First-principles data

polar o-phase (Pca21) ZrO₂ (101) film with 10 layers of metal ions and vacuum on both sides, without surface passivation, polar axis along [001], surfaces designated by the film's polarization as cut by r2SCAN+rVV10 (remark: not checked against measurements; the film left that phase as it relaxed, and what it became depends on the search) → bond length averaged over cation layer 7 counting inward from the face toward which the polarization points 2.147 angstrom, bond length averaged over cation layer 8 counting inward from the face toward which the polarization points 2.143 angstrom, bond length averaged over cation layer 9 counting inward from the face toward which the polarization points 2.142 angstrom, bond length averaged over cation layer 10 counting inward from the face toward which the polarization points 2.074 angstrom
gas-phase reaction SbH2Ph → SbH + C6H6 by transition-state theory on CCSD(T)//PBE0-D3(BJ) (remark: not checked against measurements; the products need a change of spin) → log10 of the high-pressure-limit rate constant in s⁻¹ at 200 °C -3.8, log10 of the high-pressure-limit rate constant in s⁻¹ at 300 °C -0.9, log10 of the high-pressure-limit rate constant in s⁻¹ at 400 °C 1.2
gaseous MoCl6, name: molybdenum hexachloride by ωB97M-V//ωB97X-D3(BJ) → energy of the optimised, rearranged cation relative to the vertically ionised molecule -2.44 eV, ΔE for anion relaxation from the neutral equilibrium structure -0.23 eV
gaseous Ta(NEt)H3, name: (ethylimido)trihydridotantalum by ωB97M-V//ωB97X-D3(BJ) → Ta 5d character of the added electron's orbital in the geometry-optimised anion 85 %, H 1s character of the added electron's orbital in the geometry-optimised anion 6 %, fraction of the excess-electron orbital not spanned by the occupied free-atom shells at the anion equilibrium geometry 4 %, r_rms (added-electron orbital, anion at its optimized geometry) 1.6 angstrom
W(110) surface, no adsorbates or surface termination groups, reaction MoO2Cl2 → MoOCl2* + O* (dissociative adsorption), surface supercell of 1.13 nm² by r2SCAN+rVV10 (remark: not checked against measurements) → reaction energy from separated reactants to product -5.43 eV
β-N₄Si₃, As substituting for Si (As_Si), charge-state-specific ground-state geometry by r²SCAN (remark: not checked against measurements) → E(+/−) - E_VBM 2.41 eV, pressure coefficient of the (+1/-1) transition level relative to the valence band maximum 8 meV/GPa, pressure coefficient of EC − ε(+1/-1) 6 meV/GPa
C at the asymmetric 61.9° grain boundary (1 -5 5)/(-7 -1 1) (Σ17) in bcc Mo, lowest arrangement found, 1.41 solute atoms per nm² by GGA-PBEsol (remark: not checked against measurements) → average E_seg per solute atom with respect to the preferred site in bulk Mo, negative if bound -2.44 eV
dehydrated amorphous SiO₂ with 1.4 free OH groups per nm² and strained, exposed Si atoms, reaction AsH3 → AsH2* + H* (with the H going to the surface's O, opening one of the surface's Si-O bonds), supercell area of 1.45 nm² by r2SCAN+rVV10 (remark: one patch of a glass that a learned potential made; the slab has a lower form) → Bader net atomic charge of the reacting O at the saddle point -1.52 e, Bader net atomic charge of the reacting Si at the saddle point 3.16 e, Bader net atomic charge of the reacting As at the saddle point 0.25 e, Bader net atomic charge of the reacting H at the saddle point 0.19 e
Ag (Fm-3m), Os on Ag's site at the top of the slip by 1/6[11-2] on (111) by PBEsol on r2SCAN geometries (remark: not checked against measurements; this method finds another magnetic state) → segregation energy at the site closest to the fault plane (negative = bound) 0.117 eV, segregation energy at the lowest-energy site near the fault (negative = bound) 0.003 eV
fluorine-doped SnO₂ (P42/mnm) with [F_O] = 8.6×10²⁰ cm⁻³ (1.56% of that sublattice), non-SOC calculation, ordered array of neutral impurities, host at its undoped r2SCAN lattice constants by HSE06 on r2SCAN geometries (remark: not checked against measurements) → free electrons per dopant 1, calculated host bandgap before doping 2.827 eV
wurtzite AlN with B on 25% of the cation sites, stress-free, one quasi-random Al36B12N48 cell, single domain by HSE06 (remark: the same calculation in r2SCAN+rVV10 missed its lab check) → piezoelectric strain coefficient d33 3.9 pm/V, piezoelectric strain coefficient d31 -1.9 pm/V, piezoelectric strain coefficient d15 -1.3 pm/V, clamped-film piezoelectric coefficient d33,f along c 2.83 pm/V
Si₃N₄ with an overlayer of SiO₂, O atom (bonded to 2 Si at 1.67 to 1.68 Å and 1 Na at 2.56 Å; bonded to the added Na; 4.1 Å into the amorphous SiO2 from the interface) at interstitial Na (charge +1; 2.9 Å into the amorphous SiO2 from the interface) in a stack by r2SCAN ΔSCF on HSE06 geometries (remark: atoms' shifts narrowly missed their lab check; one small model of the interface) → O 1s binding energy shift relative to the average inside the defect-free amorphous SiO₂ 1.09 eV